Simulation summary

When hexagonal close-packed Ir ((0001) biaxial strain, ε = -2%) is calculated with GFN1-xTB (tight binding), the energy relative to the unstrained cell is 16.45 meV/atom and the mean in-plane stress, positive in tension is -9.594 GPa. We ran PET-OMAD-S (machine-learned potential) on Co₆ZnGeC₂ in P4/mmm, no. 123 ((001) plane strained biaxially by +1.6%, remaining dimensions unchanged) and found that its energy relative to the unstrained cell is 8.692 meV/atom and its mean in-plane stress, positive in tension is 8.356 GPa. When ordered In₀.₆Al₀.₄As in Cm, no. 8 ((001) plane strained biaxially by +1.5%, remaining dimensions unchanged) is calculated with GGA-PBEsol, the energy relative to the unstrained cell is 5.032 meV/atom and the mean in-plane stress, positive in tension is 2.024 GPa. When Ga2SiO5 in Pnma (-2% biaxial strain in the (010) plane) is calculated with GFN1-xTB (tight binding), the energy relative to the unstrained cell is 5.703 meV/atom and the mean in-plane stress, positive in tension is -3.806 GPa.